Simulation summary

We ran r2SCAN on the (110) tetragonal MgYAu2 surface (P4/mmm) (thickness t = 9.6 Å) and found that its mean distance to the nearest neighbour is 2.880 Å, its distance between the film's outermost nuclei is 7.607 Å and its shortest distance between two atoms is 2.813 Å. We ran PBEsol on Si substituting for C (site 5 of 6) in HfTaNbC3 (P3m1) (1 in 24) and found that its substitution energy is 2.37 eV. We ran HSE06 on monoclinic Hf3CoSi3 (C2/m) and found that its density of states within about 0.4 eV of the Fermi level is 0.348 states/eV per atom. We ran HSE06 on the (100) monoclinic K2CdSbH surface (P21/m) (thickness t = 14.1 Å) and found that its surface energy is 0.14 J/m2. When a K_i^{0} center in monoclinic CsK3Au2Sb2 (Pm) (supercell size: 32 atoms) is calculated with r2SCAN+rVV10, the computed widest gap near the Fermi level is 1.075 eV and the computed gap between filled and empty levels is 0.000 eV. We ran MEAM (force field) on MoPd8 (I4/mmm) and found that its shear modulus (Hill average) is 55.82 GPa, its Young's modulus (Hill average) is 153.8 GPa, its elastic constant C11 is 302.8 GPa, its elastic constant C12 is 139.1 GPa, its elastic constant C13 is 187.9 GPa and its elastic constant C33 is 250.2 GPa. When tetragonal Pt5Ni3 (P4/mmm) is calculated with r2SCAN, the density of states within about 0.4 eV of the Fermi level is 0.962 states/eV per atom, the spin polarisation near the Fermi level is -49.53 % and the largest spin moment on one atom is 1.006 μB. We ran LDA on ZrFe4Ge2 (P42/mnm) (remark: doubtful: it includes the strain energy of another functional's geometry) and found that its formation energy is -0.33 eV/atom. When the (010) surface of Mo2AsS2 (P21/m) (9.5 Å film) is calculated with r2SCAN+rVV10, the density of states within about 0.2 eV of the Fermi level is 0.339 states/eV per atom. We ran PET-OMat-S (machine-learned potential) on a S_Pt^{0} center (site 2 of 2) in trigonal HfSn2Pt2S10 (P3m1) (45-atom cell, chemical potentials of the pure elements) (remark: doubtful: it includes the strain energy of another functional's geometry) and found that its formation energy is 2.82 eV. When a (001) film of NiCu (about 8 Å thick ({10-11} on the underlying hexagonal axes), with Pt for the outermost Cu) is calculated with PBEsol, the computed band gap is 0.00 eV. We ran PET-OMAD-S (machine-learned potential) on trigonal Rh2In2Sn (P-3m1) (remark: without LO-TO splitting) and found that its highest zone-center phonon is 194 cm-1. When a Sb_Bi center in tetragonal BaMn2Bi2 (I4/mmm) (1 out of 10) is calculated with PBEsol (remark: not the ground state; doubtful: it relaxed to a cell whose proportions differ from the given one's by over 8%), the substitution energy is -0.53 eV. We ran r2SCAN+D4 on monoclinic Ga2AlB2As5 (Cm) and found that its computed widest gap near the Fermi level is 0.772 eV and its computed gap between filled and empty levels is 0.772 eV. We ran PBEsol on a V_N^{0} center (site 2 of 6) in trigonal NbW4AlN6 (P3m1) (supercell size: 48 atoms) and found that its mean outward shift of the defect site's first shell of neighbours is -0.152 Å and its largest shift of a host atom is 0.284 Å. When the (110) tetragonal Ru2CoNi2Al5 surface (P4/mmm) (thickness t = 4.2 Å) is calculated with PBEsol+DMFT, the largest lasting moment of a d shell in the paramagnet is 0.578 μB, the largest instantaneous moment of a d shell is 1.457 μB and the mass enhancement of the quasiparticles is 1.582. When a Cd_P^{0} center in trigonal CsRbCd2P2 (P-3m1) (24-atom cell, chemical potentials of the pure elements) is calculated with PET-OMat-S (machine-learned potential), the formation energy is 1.66 eV. When an Ir_i^{0} center in hexagonal Sr3IrN3 (P63/m) (supercell size: 28 atoms) is calculated with r2SCAN, the density of states within about 0.4 eV of the Fermi level is 0.551 states/eV per atom. We ran PET-OMAD-S (machine-learned potential) on TaV2Ga (P4/mmm) and found that its elastic constant C44 is 69.73 GPa and its Poisson's ratio (Hill average) is 0.324. When cubic UO2 (Fm-3m) is calculated with SCAN+rVV10 (remark: doubtful), the density of states within about 0.4 eV of the Fermi level is 1.382 states/eV per atom and the spin polarisation near the Fermi level is 97.76 %. We ran PBEsol on a B_Ge center in orthorhombic SrCu2GeSe4 (Ama2) (1 out of 4) and found that its computed widest gap near the Fermi level is 0.750 eV and its computed gap between filled and empty levels is 0.000 eV. When In4Te3S (Pm) is calculated with PBEsol, the density is 6.482 g/cm³, the mean distance to the nearest neighbour is 2.762 Å, the lattice constant a is 4.516 Å, the lattice constant b is 4.278 Å, the lattice constant c is 11.59 Å and the β of the conventional cell is 91.04 °. We ran PET-OMAD-S (machine-learned potential) on tetragonal WRh8 (I4/mmm) and found that its elastic constant C44 is 205.8 GPa, its Poisson's ratio (Hill average) is 0.249, its longitudinal speed of sound in a polycrystal is 6.114 km/s, its transverse speed of sound in a polycrystal is 3.535 km/s and its elastic Debye temperature is 488.5 K. When Zn substituting for In (site 2 of 2) in InGaSb2 (C222) (1 in 9) is calculated with PBEsol, the density of states within about 0.4 eV of the Fermi level is 0.420 states/eV per atom.